{"compound": "NbW2", "space_group": "I4/mmm, tetragonal", "system": "neutral Nb-site vacancy (VNb), in-plane strain: -1.6% biaxial, plane: (001), cell size: 27 atoms, μ_Nb at the Nb-rich limit", "method": "PET-OMAD-S (machine-learned potential)", "defect formation enthalpy ΔHf [eV]": 4.16}
{"compound": "TiSi3O8", "space_group": "Cmmm", "system": "neutral O vacancy (site 1 of 3), 24-atom cell, from the pure elements", "method": "r2SCAN meta-GGA", "remark": "doubtful: it includes the strain energy of another functional's geometry", "defect formation enthalpy ΔHf [eV]": 6.20}
{"compound": "TaSiC2", "space_group": "P63mc", "system": "neutral Si vacancy, 32-atom cell, from the pure elements", "method": "DFT (PBEsol)", "defect formation enthalpy ΔHf [eV]": 4.53}
{"compound": "Al3B2GaN6", "space_group": "Cm, monoclinic", "system": "neutral Ga on the B site (GaB) (site 1 of 2), 36-atom supercell, referenced to the pure elements", "method": "LAK", "remark": "doubtful: it includes the strain energy of another functional's geometry", "defect formation enthalpy ΔHf [eV]": 0.80}
{"compound": "Ge2Si3Sn", "space_group": "Imm2, orthorhombic", "system": "neutral Ge-site vacancy (VGe) (next to 2 Ge and 2 Si), 30-atom supercell, referenced to the pure elements", "method": "DFT (PBE)", "defect formation enthalpy ΔHf [eV]": 1.47}
{"compound": "MgHgTe2", "space_group": "R3m", "system": "neutral Mg vacancy, 28-atom cell, from the pure elements", "method": "DFT (PBEsol)", "defect formation enthalpy ΔHf [eV]": 3.35}
{"compound": "Al2Ga3N2P3", "space_group": "Cm, monoclinic", "system": "neutral Ga on the Al site (GaAl) (next to 1 N), 30-atom supercell, referenced to the pure elements", "method": "DFT (PBE)", "defect formation enthalpy ΔHf [eV]": 0.81}
{"compound": "MgZnGe2O6", "space_group": "R3", "system": "neutral Zn interstitial, 40-atom cell, from the pure elements", "method": "DFT (PBEsol)", "defect formation enthalpy ΔHf [eV]": 4.49}
{"compound": "ordered Cd0.5Zn0.5Te", "space_group": "P-4m2, tetragonal", "system": "neutral O at an interstitial site (O_i), 32-atom supercell, referenced to the pure elements", "method": "DFT (PBE)", "defect formation enthalpy ΔHf [eV]": -0.42}
{"compound": "OTi3", "space_group": "P-31c, trigonal", "system": "neutral B at an interstitial site (B_i), 48-atom supercell, Ti-rich conditions", "method": "DFT (PBE)", "defect formation enthalpy ΔHf [eV]": -0.55}
{"compound": "orthorhombic InS", "space_group": "Pnnm, orthorhombic", "system": "neutral In-site vacancy (VIn), 32-atom supercell, In-rich conditions", "method": "DFT (PBE)", "remark": "doubtful: it includes the strain energy of another functional's geometry", "defect formation enthalpy ΔHf [eV]": 2.96}
{"compound": "AlCuPt2", "space_group": "Pmmm, orthorhombic", "system": "neutral Cu-site vacancy (VCu), +1% biaxial strain in the (100) plane ({110} in the parent tetragonal cell), 32-atom supercell, referenced to the pure elements", "method": "DFT (PBE)", "defect formation enthalpy ΔHf [eV]": 1.19}
{"compound": "As5O9Rb3", "space_group": "P31m, trigonal", "system": "neutral Rb-site vacancy (VRb), 34-atom supercell, referenced to the pure elements", "method": "DFT (PBE)", "remark": "doubtful: it includes the strain energy of another functional's geometry", "defect formation enthalpy ΔHf [eV]": 4.00}
{"compound": "ordered WSe1.5Te0.5", "space_group": "P3m1, trigonal", "system": "neutral Se-site vacancy (VSe) (site 1 of 3), 24-atom supercell, referenced to the pure elements", "method": "PET-OMat-S (machine-learned potential)", "remark": "doubtful: it includes the strain energy of another functional's geometry", "defect formation enthalpy ΔHf [eV]": 3.20}
{"compound": "CoSSb", "space_group": "P213, cubic", "system": "neutral S-site vacancy (VS), 24-atom supercell, referenced to the pure elements", "method": "DFT (PBEsol)", "defect formation enthalpy ΔHf [eV]": 3.24}
{"compound": "ordered In0.5Ga0.5P", "space_group": "P3m1, trigonal", "system": "neutral In-site vacancy (VIn) (site 1 of 2), 32-atom supercell, referenced to the pure elements", "method": "PET-OMat-S (machine-learned potential)", "defect formation enthalpy ΔHf [eV]": 3.66}